Formula; System; Functional; Remark; Log10 of the net rate per site in s⁻¹, ignoring competing reactions (150 °C); Log10 of the net rate per site in s⁻¹, ignoring competing reactions (250 °C); Log10 of the net rate per site in s⁻¹, ignoring competing reactions (350 °C)
amorphous SiO2 with 4.1 OH/nm²; "reaction O-H* + Ru(tmm)(CO)3 → O-Ru(CO)3(tmm·H)* (Ru(tmm)(CO)3 = tricarbonyl(trimethylenemethane)ruthenium) at a full inhibitor layer of butylphosphonic acid (bound by BuPO3H2 + OH* → PC4H10O3* + H2O; 3.4 per nm²), cell footprint 1.45 nm², gas pressure set to 10 Pa"; transition-state theory on ωB97M-V//r2SCAN+rVV10; "not checked against measurements; a structure isn't fully relaxed; from a constrained structure, not a true saddle; one patch of a glass that a learned potential made; the final products' energy is unknown; the slab has a lower form; with estimated vibrations"; -33.1; -27.1; -23.0